Computed values

According to DD-PBE0 on HSE06 geometries, the As–Pt complex (As_Si–Pt_Si) in Si (charge -1, spin 1, about C3v symmetry, nucleus: Si with 4 Si at 2.36 to 2.37 Å, 3.8 Å from the atom with the most spin, mean of 6 alike) (remark: the ground state is unsure; sensitive to the k-mesh; rough, as it's sensitive to the k-mesh; the isotropic part lacks core polarization) has an A_iso(²⁹Si) of -18.8 MHz and a silicon-29 dipolar hyperfine coupling constant (A∥ − A_iso)/2 of -1.68 MHz.